Computed values

## Rh on free-standing 1L h-BN with a V_B whose 3 under-coordinated rim atoms are replaced by O, where it lands, in a periodic sheet of 71 atoms
HSE06+rVV10 on r2SCAN+rVV10 geometries results
highest filled level relative to the vacuum (on the atom's side): -4.63 eV
lowest empty level relative to the vacuum (on the atom's side): -2.34 eV

## reaction MoO2F2(g) + SiH4(g) → MoO2(SiH3)F(g) + HF(g)
ωB97X-D3(BJ) results
H-F distance (new bond in the second product): 0.93 Å
H-F Mayer bond order (new bond in the second product): 0.97

## α-cristobalite SiO2(101) with 4.9 Q³ silanols/nm², O atom (in C9H17N2O3Zr; bonded to C and O; accepting an H bond from O) of the adsorbed product of the step O-Zr(C5H5)(NMe2)2* + O3 → O-Zr(C5H5)(NMe2)(NMeCH2-OOOH)* (earlier: ZrCp(NMe2)3 binds at O-H and loses NMe2 as HNMe2), coverage 0.61 per nm²
r2SCAN ΔSCF on r2SCAN+rVV10 geometries results
remark: its lab check passed, but had no case like this; the product may have lower forms
initial-state part of the O 1s shift (relative to the substrate's own line): 1.92 eV

## AlCl3 adsorbed on AlN(10-10), with one F on each top Al and one H on each top N, coverage 1.08 per nm², intact
r2SCAN+rVV10 results
remark: not checked against measurements
adsorption energy (against half a free Al2Cl6 molecule): -0.68 eV

## one Bi atom on free-standing pristine graphene, where it lands
r2SCAN+rVV10 results
Bader charge of Bi: 0.03 e
Hirshfeld moment of Bi: 2.84 μB
net spin moment: 3 μB
shortest Bi-C distance: 3.63 Å

## HCl-treated amorphous InGaZnO4 (bare before treatment, 7.7 HCl/nm² adsorbed), 1.16 nm² cell
r2SCAN+rVV10 results
remark: a rebuilt layer, which a real surface needn't reach; from a provisional projection; one patch of a glass that a learned potential made
mean ICOHP of the intact back bonds to O before the modification (surface In bonded to 1 Cl of the added atoms): -4.31 eV
mean ICOHP of the intact back bonds to O after the modification (surface In bonded to 1 Cl of the added atoms): -3.72 eV

## CH3CCHCCH2 adsorbed on Co/Si-terminated CoSi(100)
RPBE//rev-vdW-DF2 results
remark: the same calculation in rev-vdW-DF2 missed its lab check
formation energy (against CH4(g) and H2(g)): 6.25 eV

## hydroxylated (0001) slab of wurtzite ZnO (bridging OH: 5.6 nm⁻²), Al atom (in AlCl2; bonded to 2 Cl, and to 2 O of the surface) of the adsorbed product of the step O-H* + AlCl3 → O-AlCl2* + HCl, coverage 0.92 per nm²
r2SCAN ΔSCF on r2SCAN+rVV10 geometries results
remark: not checked against measurements; the slab has an unscreened polarization field; the product may have lower forms
core-level Al 2p3/2 binding-energy shift (relative to Al bonded to 3 Cl in gaseous AlCl3): -5.16 eV
initial-state part of the Al 2p3/2 shift (relative to Al bonded to 3 Cl in gaseous AlCl3): -3.95 eV
final-state (screening) part of the Al 2p3/2 shift (relative to Al bonded to 3 Cl in gaseous AlCl3): -1.21 eV

## rock salt Al0.83Sc0.17N with Ga on 33.3% of the cation sites, stress-free, one quasi-random Al24Ga16Sc8N48 cell
r2SCAN meta-GGA results
lattice constant a: 4.190 Å

## amorphous In-Ga-Zn-O (In:Ga:Zn = 3:1:2), O atom (neighbours Zn at 1.86 Å (which has 3 O), In at 2.17 Å (5 O), In at 2.21 Å (5 O), Zn at 2.35 Å (5 O)), defect-free, quenched sample 3, 1 eV broadening, energy scale calibrated to ZnO's measured peak
LAK with a full core hole on r2SCAN geometries results
remark: such values missed their lab check; a learned potential made the glass
onset of the O K-edge absorption (where the cross-section reaches 0.25 Mb): 531.40 eV
centroid of the O K-edge absorption (over 528 to 548 eV): 538.22 eV
peak energy of the O K-edge absorption (1st of 3 peaks): 533.2 eV
peak energy of the O K-edge absorption (2nd of 3 peaks): 536.6 eV
peak energy of the O K-edge absorption (3rd of 3 peaks): 538.2 eV

## non-crystalline Si3N4 functionalized with NH2 at 4.3 groups/nm² and NH at 4.3 groups/nm², C atom (bonded to H and 2 C; one of 3 alike) of intact adsorbed pyridine, coverage 0.86 per nm²
HSE06 ΔSCF on r2SCAN+rVV10 geometries results
remark: its lab check passed, but had no case like this; one small patch, and a learned potential made the glass; the surface is metastable, as it has a lower form; less sure, as electrons probably drifted into a level that the hole pulls down
core-level C 1s binding energy (from the vacuum level of the adsorbate-free surface, calibrated to one measured line): 289.89 eV

## the Σ29 (423)[11-2] symmetric tilt grain boundary in fcc Al
r2SCAN meta-GGA results
shortest Al-Al distance: 2.64 Å

## pseudomorphic Al0.5Ga0.5N on GaN(0001), mean line of the regular Ga atoms inside the Al0.5Ga0.5N in a stack
PBEsol on HSE06 geometries results
remark: one small model of the interface; the alloy is an ordered stand-in
standard deviation over atoms of the initial-state Ga 2p shift: 0.04 eV

## orthorhombic (Pca2_1) Hf0.5Zr0.5O2(111) ferroelectric capacitor with Ru(0001) electrodes at zero bias, 6 cation planes thick, ordered alloy, hcp Ru strained to fit the film, abrupt single-domain model, polarization counted from cubic fluorite, with 1/2 O removed and 1/2 N added for each outermost cation at its top interface, polarized toward the top interface
RPBE on r2SCAN+rVV10 geometries results
remark: the same calculation in HSE06 missed its lab check
electron barrier (interface that the polarization points away from): 1.59 eV
electron barrier (interface that the polarization points toward): 1.46 eV
hole barrier (interface that the polarization points away from): 2.54 eV
hole barrier (interface that the polarization points toward): 2.68 eV

## a shorted capacitor of polar (Pca21) Hf0.5Zr0.5O2 (001) between Ti-ended TiN(111) electrodes, 8 cation planes thick, ordered alloy, rock-salt TiN strained to fit the film, abrupt single-domain model, polarization counted from cubic fluorite, polarized from bottom to top, with one O vacancy between cation planes 3 and 4 from the bottom, on a site that is fourfold in the bulk, one per 79 Å², neutral cell
RPBE on r2SCAN+rVV10 geometries results
remark: not checked against measurements; the film became distorted at an interface
vacancy formation energy (relative to O2 at 0 K, uncorrected): 5.49 eV

## gas-phase reaction GeHI3 → GeI3 + H
PBE0-D3(BJ) results
bond dissociation enthalpy at 298 K: 276.5 kJ/mol
reaction entropy at 298 K and 1 bar: 121 J/(mol K)